AlN, Al-on-N antisite, charge 0, spin 1, about C3v symmetry, nucleus: Al with 4 Al at 2.29 to 2.33 Å, part of the defect and with the most spin by r²SCAN on HSE06 geometries -> e²qQ/h of ²⁷Al -26.0 MHz, spin density integrated over the atom's Voronoi cell 0.767 electrons
amorphous indium gallium oxide with an atomic In:Ga ratio of 1:2, In atom (bonded to 5 O; 2.80 Å from the defect) at interstitial H (charge -1; as a hydroxyl; nearest metals In at 2.4 Å, In at 2.7 Å, In at 2.7 Å, In at 2.8 Å and In at 3.0 Å) by r²SCAN (remark: not checked against measurements; a learned potential made the glass; it may ionize in a larger cell; metals trap two of the electrons, and in HSE06 such forms are almost never as stable as charge +1; includes a lasting rearrangement of the glass; without the cell's charged background, about 0.2 eV higher per unit of positive charge; with the core hole its sign may differ) -> initial-state chemical shift of the In 1s binding energy from its mean in the defect-free film 0.03 eV, initial-state contribution to the In 1s binding energy shift, referenced to the same atom with no defect present 0.22 eV
half-Heusler MgCuBi (space group F-43m, #216), r²SCAN geometry by r²SCAN+SOC + Boltzmann transport with a constant mean free path (remark: not checked against measurements) -> relative resistivity change in a transverse magnetic field (orbital effect, averaged over three axes, B times mean free path of 100 T nm) 1.1 %, relative resistivity change in a transverse magnetic field (orbital effect, averaged over three axes, B times mean free path of 1000 T nm) 44 %, longitudinal orbital MR ratio [ρ(B) − ρ(0)]/ρ(0) at Bℓ = 100 T nm, three-axis mean 0.17 %, longitudinal orbital MR ratio [ρ(B) − ρ(0)]/ρ(0) at Bℓ = 1000 T nm, three-axis mean 3.4 %
gaseous CuBr2, name: copper dibromide by ωB97M-V//ωB97X-D3(BJ) (remark: not checked against measurements; the double hybrid and the other functionals disagree) -> vertical electron affinity EA_v 4.16 eV, adiabatic electron affinity (EA_a) 4.20 eV, VDE (anion) 4.34 eV
gas-phase reaction B(hmds)3 → B(hmds)2 + hmds, hmds: bis(trimethylsilyl)amido by r²SCAN-D4//PBE0-D3(BJ) (remark: not checked against measurements) -> bond dissociation enthalpy (BDE) at 298 K 399.8 kJ/mol
amorphous indium gallium zinc oxide with an atomic ratio of In:Ga:Zn = 5:1:3, O atom (bonded to 1 In, 1 Ga and 2 Zn; 3.98 Å from the defect) at interstitial H (charge -1; as a hydroxyl; nearest metals Zn at 2.4 Å, Ga at 2.5 Å, In at 2.6 Å, In at 2.7 Å and In at 2.8 Å) by r²SCAN (remark: not checked against measurements; a learned potential made the glass; metals trap two of the electrons, and in HSE06 such forms are almost never as stable as charge +1; without the cell's charged background, about 0.2 eV higher per unit of positive charge; with the core hole its sign may differ) -> initial-state chemical shift of the O 1s binding energy from its mean in the defect-free film 0.22 eV, initial-state contribution to the O 1s binding energy shift, referenced to the same atom with no defect present 0.17 eV
aqueous cleavage of the Si-Ge bond of Si(OSiH3)3-GeH3 (a cluster model of SiGe under its native oxide) by HF, microsolvated by 3 extra waters, 1 mol/L etchant, associative route by PBE0-D3(BJ)/SMD//B3LYP-D4 (remark: this method missed its lab check; ωB97M-V's barriers for Ge and SiGe are far above those from measured etch rates) -> ΔG‡ at 25 °C (maximum rise in G from the reactants or any prior minimum) 83.2 kJ/mol, log10 of the reaction rate per bond in 1/s from the Eyring equation at 25 °C with 1 M etchant -1.8
gaseous GeCl4(PMe3) by PBE0-D3(BJ) -> dipole moment of the molecule, μ 8.12 D, energy of the highest occupied molecular orbital -7.71 eV, calculated HOMO–LUMO gap 5.46 eV, zero-point correction 315.7 kJ/mol, S⦵(298 K) 505 J/(mol K), harmonic wavenumber of the strongest infrared band 382 cm⁻¹
rutile GeO2 (space group P42/mnm), Ag on Ge's site, in its lowest form at each charge by r²SCAN (remark: not checked against measurements) -> defect relaxation volume for q = 0 8.5 Å^3
the aqueous cleavage of the Si-F bond of Si(OH)3-F by OH⁻, 3 further explicit waters, etchant at 1 mol/L, associative path by LC-ωPBE-D3(BJ)/SMD//B3LYP-D4 (remark: this method missed its lab check) -> ΔG‡ at 25 °C (maximum rise in G from the reactants or any prior minimum) 47.7 kJ/mol, log10 of the reaction rate per bond in 1/s from the Eyring equation at 25 °C with 1 M etchant 4.4
H:Si0.5Ge0.5(100)-2×1 with one terminal H on each of the two atoms of every dimer, recoil ejection of GeH from the surface, kick along the outward normal to the group GeH as a whole, which has 2 Ge-Ge and 1 Ge-Si bonds to the surface and whose Ge lies 1.45 Å below the highest atom, 1.22 nm² cell at 0 K by r²SCAN -> mean length of its Ge-Ge bonds to the surface (before the kick) 2.45 Å, r(Ge–Si) of the bond to the substrate prior to the kick 2.45 Å, Ge-H bond length within the group (before the kick) 1.54 Å, net Bader (AIM) charge on the group in the pre-recoil state -0.08 e
fluorinated (10-10) facet of wurtzite-phase ZnO carrying 11.9 F per square nanometre, ligand transfer F* + SiHCl(CH3)2 → Cl* + SiHF(CH3)2, which hands Cl to a top Zn atom (originally bonded to 4 F and 1 O), cell area 1.34 nm² by RPBE//r²SCAN+rVV10 (remark: not checked against measurements; the surface is metastable, as it has a lower form) -> adsorption energy E_ads prior to reaction, with negative values for exothermic adsorption 0.50 eV, overall reaction energy, separated reactants to separated products -0.75 eV, final-state energy before desorption, relative to the separated reactants 0.36 eV, E_des of the gaseous product -1.12 eV
the reaction SiH2F* → SiH2* + F* on Ir(111) by RPBE//rev-vdW-DF2 (remark: not checked against measurements) -> reaction energy at infinite separation of the adsorbed species 0.99 eV
the aqueous conversion of [In(NO3)(OH)(H2O)4]⁺ (octahedral, singlet, ligand bound by 1 O) to [In(NO3)(OH)(H2O)3]⁺ (octahedral, singlet, ligand bound by 2 O), balanced by liquid water; ligand, in any protonation state: nitrate by PBE0-D3(BJ)/SMD//B3LYP-D4 with no outer waters (remark: not checked against measurements) -> standard Gibbs energy change at 25 °C 6.8 kJ/mol
substitutional N at the O site in a-InGaZnO with In:Ga:Zn = 3:2:1, O site with bond lengths of 1.85, 1.97 Å (O–Ga) and 2.25, 2.63 Å (O–In) before defect formation, εF at the CBM, μ = ½E(N2) and ½E(O2) by HISS (remark: a learned potential made the glass; not checked against measurements, and a related check on crystals missed; a single hole may be bound too weakly; one site in one model) -> energy required to form the defect in charge state 0 4.61 eV
MoO(NH2)Cl3* → MoO(NH2)Cl2* + Cl* on the Mo/N-terminated β-Mo2N(001) surface by RPBE//rev-vdW-DF2 -> ETS − EIS, with the adsorbed reactant as initial state 0.15 eV
gaseous AlH(SiH3)(CH3) by ωB97X-D3(BJ) -> electric dipole magnitude 1.15 D
hydroxylated monoclinic HfO2(-111), with 2.3 terminal OH and 2.3 bridging OH per nm², surface Hf atom (bonded to 6 O, and to O of the adsorbate; 1.6 Å below the adsorbate-free surface's top heavy atom; one of 2 alike) beside the adsorbed product of the step O-H* + Hf(OiPr)4 → O-Hf(OiPr)3* + iPrOH, coverage 0.76 per nm² by HSE06 ΔSCF on r²SCAN+rVV10 geometries (remark: its lab check passed, but had no case like this; the product may have lower forms; less sure for a transition metal in a compound) -> binding energy offset of the hafnium 4f7/2 photoemission peak from the substrate's own peak 0.17 eV
gas-phase dissociative ionization e⁻ + Cu(vtms) → Cu + SiMe3(vinyl)⁺ + 2 e⁻, vtms: vinyltrimethylsilane by CCSD(T)//ωB97X-D3(BJ) (remark: not checked against measurements) -> reaction threshold energy from thermochemistry at 0 K 9.85 eV
isolated neutral Pd–Hf atom pair, lowest potential curve found, separated-atom asymptote set to zero by scalar-relativistic r²SCAN (remark: not checked against measurements) -> V(r = 0.8 Å) 636.4 eV, V(r = 0.9 Å) 373.4 eV, V(r = 1 Å) 223.3 eV
amorphous indium zinc oxide with an atomic In:Zn ratio of 1:5, O atom (bonded to 1 In and 3 Zn at 1.97 to 2.16 Å), sample 1, generated by quenching, no defect introduced by LAK on r²SCAN geometries (remark: such values missed their lab check; a learned potential made the glass) -> nuclear quadrupole coupling constant C_Q of ¹⁷O -2.52 MHz
amorphous SiO2 with 4.1 OH/nm², reaction O-H* + (O)2TaCl3* → (O)3TaCl2* + HCl (later ligand exchange; following O-H* + TaCl5 → O-TaCl4* + HCl and then O-H* + O-TaCl4* → (O)2TaCl3* + HCl; the grafted Ta is bonded to two O of the surface), surface supercell of 1.45 nm² by r²SCAN+rVV10 (remark: one patch of a glass that a learned potential made) -> ZPE correction to the barrier -0.12 eV
the reaction W(N(CH3)2)2* → W(CH3NCH2)(N(CH3)2)* + H* on Si-terminated tetragonal WSi2(112) by r²SCAN+rVV10//rev-vdW-DF2 (remark: the same calculation in rev-vdW-DF2 missed its lab check) -> ETS − EIS, with the adsorbed reactant as initial state 0.97 eV
a Si dangling bond (backed by one Ge, one O and one Si) near the interface of HfO2/SiO2 on Si0.75Ge0.25(001) strained to Si, 0.6 Å into the Si0.75Ge0.25 from interface 1, the upper (001) face of Si0.75Ge0.25 against SiO2, total charge 0, reaction: among the atoms of Si-Cl + H2O, a step that breaks Si-Cl and O-H and forms Si-O, Hf-Cl and O-H by r²SCAN (remark: one path at one site in one model; a more direct path may be much lower; not checked against measurements) -> transition-state energy relative to the isolated neutral passivated site and gas-phase H2O 2.07 eV
gas-phase dissociative electron attachment e⁻ + InEt2(hmds) → InEt(hmds)⁻ + C2H5, hmds: bis(trimethylsilyl)amido by r²SCAN-D4//ωB97X-D3(BJ) (remark: not checked against measurements) -> reaction threshold energy from thermochemistry at 0 K 0.35 eV
Si, Te–B defect pair (Te_Si–B_Si), most stable configuration of each charge state by HSE06 -> defect relaxation volume for q = 0 -5.2 Å^3, slope of the defect formation energy versus biaxial strain in the (001) plane (tensile positive) for charge state 0 40 meV/%, strain derivative of the defect formation energy for uniaxial stress along [110] (tensile strain positive), charge state 0, minimum over defect orientations 13 meV/%, dE_f/dε for uniaxial stress ∥ [110] (ε > 0 in tension, q = 0, max. over orientations) 25 meV/%
Al(CH3CH(CH2)CH3)3 adsorbed on Al/Ni-terminated NiAl(110) precovered with 1.8 (Cp) per nm², 1.64 nm² cell by r²SCAN+rVV10//rev-vdW-DF2 (remark: the same calculation in rev-vdW-DF2 missed its lab check on clean surfaces; an adsorbed state may be short-lived) -> adsorption energy, with more negative values meaning stronger binding -1.13 eV
C dangling bond with three Si back bonds near the interface of SiO2 on 4H-SiC{0001} polar faces, 0.8 Å into the 4H-SiC from interface 2, the C face, (000-1), of 4H-SiC against SiO2, total charge 0, reaction: C-F + H2O → C-OH + HF by RPBE + transition-state theory with a kT/h prefactor (remark: one path at one site in one model; an end point may not be fully relaxed; not checked against measurements) -> log10 of the backward rate constant in s⁻¹, including ZPE correction, at 125 °C -40.1, log10 of the backward rate constant in s⁻¹, including ZPE correction, at 400 °C -18.2
reaction Ta(SH)4(g) + e⁻ → Ta(SH)3⁺(g) + SH⁻(g) + e⁻ by ωB97M-V//ωB97X-D3(BJ) (remark: not checked against measurements) -> reaction threshold energy from thermochemistry at 0 K 8.53 eV
amorphous In2O3, O atom (of a hydroxyl; neighbours In at 2.13 Å (which has 6 O), In at 2.29 Å (6 O), In at 2.36 Å (6 O); H at 0.997 Å; 1.0 Å from the defect) at interstitial H (charge -1; as a hydroxyl; nearest metals In at 2.6 Å, In at 2.7 Å, In at 2.8 Å, In at 2.9 Å and In at 2.9 Å) by r²SCAN (remark: such values missed their lab check; a learned potential made the glass; it may ionize in a larger cell; metals trap two of the electrons, and in HSE06 such forms are almost never as stable as charge +1; includes a lasting rearrangement of the glass) -> nuclear quadrupole coupling constant C_Q of ¹⁷O -4.41 MHz, EFG asymmetry parameter η 0.29
monoclinic (P21/c) ZrO2 with Si on 6.25% of the cation sites and uncompensated vacancies on 1.56% of the O sites, stress-free, one quasi-random Zr30Si2O63 cell by GGA-PBEsol (remark: not checked against measurements) -> shortest lattice parameter of the pseudocubic cell 5.138 Å, bpc (apc ≤ bpc ≤ cpc) 5.151 Å, longest pseudocubic lattice constant 5.337 Å
the reaction RhCl(PF3)2* + SiCl3* → Rh(PF3)2* + SiCl4* on Si-terminated MnP-type RhSi(011) (axes b < a < c) by RPBE//rev-vdW-DF2 (remark: this method puts whole depositions too far uphill) -> reaction energy at infinite separation of the adsorbed species 0.50 eV